| Crystal | Space group | Case | Method | Result |
|---|---|---|---|---|
| CIY | - | 2D sheet, +0.75% uniaxial strain along a shortest lattice vector | DFT-PBEsol | DOS near EF (about ±0.2 eV) 0.275 states/eV per atom; strain energy per atom 0.202 meV atom⁻¹; in-plane uniaxial stress (+ tensile, − compressive) 0.781 N/m |
| ordered MoS1.5Se0.5 | P-3m1 | +3% biaxial strain in the (0001) plane, other dimensions held | PBE+D3(BJ) | mean nearest-neighbor separation 2.445 Å; shortest bond length from Mo to its first coordination sphere 2.421 Å; longest Mo–neighbour distance in the first coordination sphere 2.536 Å |